Si3Ge3N8 (Cc) by WC (remark: doubtful: it includes the strain energy of another functional's geometry) → enthalpy of mixing ΔH_mix from the P31c end members Si3N4 and Ge3N4 -0.084 meV/atom